Calculated properties

According to DFT (LDA), ScAsS3 (Pnma) has a computed largest energy gap near the Fermi level of 0.717 eV and a computed energy of the lowest unoccupied state relative to the highest occupied state of 0.717 eV.
According to DFT (LDA), MoIr3O8 (R-3) has a density of states within about 0.4 eV of the Fermi energy of 0.384 states/eV per atom.
According to DFT-HSE06, a (100)-oriented film of MoCs2OF5 (thickness ≈ 10 Å, indexed as {110} in the underlying cubic cell, Cl substituted for the outermost F) has an ionization energy of 6.60 eV.
According to r2SCAN+D3(BJ), a 2D form of In2TeSe (P6_3mc) (1 monolayer) has a cleaving energy of 0.25 J/m2.
According to DFT-r2SCAN, Pt3CaP (I4mm) has a density of states within about 0.2 eV of the Fermi energy of 0.575 states/eV per atom.
According to r2SCAN+D3(BJ), the (10-11) Zn2MgN2 surface (P-3m1) (d_slab = 10.2 Å) has a specific surface energy of 1.39 J/m2.
According to DFT-r2SCAN, Co substituting for Pt (next to 12 Pt) in Pt7Cu (Fm-3m) (1 in 28) (remark: doubtful) has a total magnetization of the cell of 3.883 μB.
At the DFT-PBEsol level, SnFrAs (P6_3mc) shows a Debye characteristic temperature from elastic data of 157.2 K.